[a collision-limit estimate on r2SCAN-D4//PBE0-D3(BJ)] gas-phase reaction Si(NHEt)(OMe)3 → Si(OMe)3 + NHEt (remark: not checked against measurements): log10 of an upper bound on the high-pressure rate constant in s⁻¹ (200 °C) = -26.4, log10 of an upper bound on the high-pressure rate constant in s⁻¹ (300 °C) = -18.3, log10 of an upper bound on the high-pressure rate constant in s⁻¹ (400 °C) = -12.6
[a collision-limit estimate on ωB97M(2)//PBE0-D3(BJ)] the gas-phase reaction SnF4(SMe2) → SnF4 + Me2S (remark: not checked against measurements): log10 of an upper bound on the high-pressure rate constant in s⁻¹ (200 °C) = 7.5, log10 of an upper bound on the high-pressure rate constant in s⁻¹ (300 °C) = 9.3, log10 of an upper bound on the high-pressure rate constant in s⁻¹ (400 °C) = 10.5